Simulation summary

With HSE06, we obtain for a W interstitial (Wᵢ) in rhombohedral antimony telluride in R3̄m (remark: this charge state isn't settled) a minimum W–Sb interatomic distance in charge state +2 of 2.72 Å.